Computed values

| compound | space group | method | result |
|---|---|---|---|
| rhombohedral Cu3Hg2Ir | R-3m, rhombohedral | PBEsol | average DOS within approximately ±0.4 eV of the Fermi level 0.447 states/eV per atom; max. Γ phonon freq. (computed cell) 310.5 cm-1 |
| Pt3Sn2Pb | R32 | r2SCAN+rVV10 | average DOS within approximately ±0.4 eV of the Fermi level 0.376 states/eV per atom |